rubidium bromide RbBr₂ (C2/m, #12)
functional: r2SCAN+rVV10
calculated smallest valence-to-conduction band separation at the same k-point: 2.51 eV

Ge₂As₂Te (Cc, #9)
functional: r2SCAN+D4
calculated smallest valence-to-conduction band separation at the same k-point: 0.60 eV